monoclinic Mg2ZnCd3Se4Te2 in Cm, monoclinic was studied in MACE-MPA-0 (machine-learned potential), where its bulk elastic modulus equals 41 GPa. Within PET-OMat-S (machine-learned potential), NbMoSi in P-62m is found to have a bulk elastic modulus of 209 GPa. Sc2BiSbS4 in C2 was studied in PET-OMAD-S (machine-learned potential), where its bulk elastic modulus equals 63 GPa. trigonal Co2AgCu in P3m1, trigonal was studied in EAM (force field), where its bulk elastic modulus equals 141 GPa. Within PET-OMAD-S+D3(BJ) (machine-learned potential), InSb3STe5 in Cm is found to have a bulk elastic modulus of 49 GPa. tetragonal ordered Ta0.75Nb0.25Sn2 in P422, tetragonal was studied in DFT-r2SCAN, where its bulk elastic modulus equals 108 GPa. Within DFT-PBEsol, tetragonal LaAu4 in I4/mmm, tetragonal is found to have a bulk elastic modulus of 115 GPa. tetragonal Hf2Pt2InSb in I-42d, tetragonal was studied in DFT-PBEsol, where its bulk elastic modulus equals 152 GPa.